Simulation summary

O-deficient site (V_O) with added H close to the a-HfO2/a-SiO2 interface (1.5 angstroms inside the SiO2 (amorphous) from interface 1) was studied in DFT-r2SCAN (remark: one site in one model; shallow levels aren't counted; the passivant doesn't stay bonded at the defect; the defect moves or rebonds away from this site; includes a wider rearrangement of the stack; its depth differs with its charge), where its thermodynamically stable charge state with E_F at the valence band maximum of amorphous HfO2 equals 3 e and its defect charge state with the Fermi level at the conduction band edge of amorphous HfO2 equals -1 e.